adsorbate-free W(110) against non-crystalline Si<sub>3</sub>N<sub>4</sub> with 4.3 NH<sub>2</sub> and 4.3 NH per square nanometre, initial uptake of methoxo(methyl)bis(methylcyclopentadienyl)hafnium after the inhibitor butanal (100 Pa; a layer with a one-molecule gap in each cell wherever it stays), P<sub>prec</sub> = 10 Pa | transition-state theory on rev-vdW-DF2//r2SCAN+rVV10 (no better than guessing on published processes) (remark: this method missed its lab check on sticking probabilities; first steps on ideal surfaces, not a film's selectivity; one patch of a glass that a learned potential made; the slab has a lower form; this approach missed its lab check on selectivity; uptake on W(110) may be too high) | log10 of the uptake rate on W(110) over that on Si3N4 (150 °C) 0.4 | log10 of the uptake rate on W(110) over that on Si3N4 (250 °C) 0.5 | log10 of the uptake rate on W(110) over that on Si3N4 (350 °C) 0.6